Calculated properties

Mg₃Zn₂(100) (Immm, orthorhombic), 8.8 Å film by DFT (r2SCAN) → workfunction 4.05 eV
Zr₄AuAs(101) (P4/mcc, tetragonal), 4.2 Å film by r2SCAN+SOC → workfunction 3.67 eV
Au₂Cu₃InSn₆(112̄0) (R3̄, rhombohedral), 11.2 Å film by r2SCAN+SOC → workfunction 4.33 eV
Ca2PdAu (P21/m), (010) surface, 6.7 Å film by DFT (PBEsol) → workfunction 3.29 eV
Hf6AgSb2 (P-62m), (10-10) surface, 20.0 Å film by hybrid DFT (HSE06) → workfunction 4.02 eV
Ta₂VRu₅(100) (Pbam, orthorhombic), 5.3 Å film by hybrid DFT (HSE06) → workfunction 4.22 eV
Ag₅Sn(010) (C2/m, monoclinic), 8.8 Å film by DFT (r2SCAN) (remark: doubtful) → workfunction 3.92 eV
Zr₅Ga₃(101) (I4/mcm, tetragonal), 11.9 Å film by DFT (LDA) → workfunction 3.94 eV
SnGe (P63/mmc), (0001) surface, 14.1 Å film, hydrogen-capped by DFT (PBEsol) (remark: doubtful) → workfunction 4.37 eV
CoGa₂(100) (I4/mmm, tetragonal), 4.0 Å film by WC → workfunction 4.45 eV
RuNi₄Al₅(110) (C2/m, monoclinic), 7.7 Å film by DFT (PBEsol) → workfunction 4.63 eV
NbCo5 (Cmmm), (100) surface, 7.1 Å film by SCAN+rVV10 → workfunction 4.39 eV
V₂W₅, (001)-oriented film, about 14 Å thick ({310} on the underlying cubic axes), with Cr for the outermost W by DFT (PBEsol) → workfunction 3.98 eV
TaRh6Pt5 (Cmmm), (010) surface, 11.6 Å film by DFT (PBEsol) → workfunction 5.26 eV
AgPSe(100) (Pnma, orthorhombic), 6.1 Å film by DFT (r2SCAN) → workfunction 4.59 eV
TbNiAl₂(001) (Cmcm, orthorhombic), 3.4 Å film by hybrid DFT (HSE06) → workfunction 3.85 eV
Sc₃Rh₂In₃(101̄0) (P6̄2m, hexagonal), 6.4 Å film by DFT (LDA) → workfunction 3.36 eV
WAg(110) (Cmme, orthorhombic), 10.3 Å film by DFT (r2SCAN) → workfunction 4.35 eV
MgPt5Ag2 (I4/mmm), (100) surface, 7.9 Å film by r2SCAN+SOC → workfunction 4.87 eV
Nb₁₁Mo(010) (Cmmm, orthorhombic), 6.9 Å film by HSE03 → workfunction 4.69 eV
Ba₂SrZn₂Ga₂(112̄0) (R3̄m, rhombohedral), 11.2 Å film by optB88-vdW → workfunction 2.92 eV
La2PdCu (Amm2), (010) surface, 7.9 Å film by DFT (r2SCAN) → workfunction 2.93 eV
VWGeSi₃(010) (Amm2, orthorhombic), 6.8 Å film by DFT (PBEsol) → workfunction 4.31 eV
Au₂ZnAl₂(010) (Pmmn, orthorhombic), 4.3 Å film by SOGGA → workfunction 4.43 eV